{"formula": "AgCl", "sg": "P42/mnm", "case": "(110) surface, 7.5 Å film", "expt.": "AgCl (Fm-3m): ionisation energy 6 eV (photoemission threshold)", "xc": "PBEsol", "remark": "doubtful: the cells may differ in a second way, such as a distortion that only some of them made, so their differences needn't come from the stated change", "VBM depth below vacuum [eV]": 6.26}